Simulation summary

Formula, System, Functional, Remark, Vibrational wavenumber of S in the frozen host (lower of two modes normal to the path) [1/cm], Upper transverse-mode frequency of sulfur in the rigid-lattice approximation [1/cm]
S in-diffusion saddle point for the Si termination of IrSi(011), "b < a < c, S coverage 1.3 nm⁻², linking the lowest-energy adsorption site and the lowest-energy site no deeper than 2.15 Å", rev-vdW-DF2, "a whole plane shifted sideways, so it may depend on the slab's size; the saddle leads to a state with a displaced host atom", 315, 350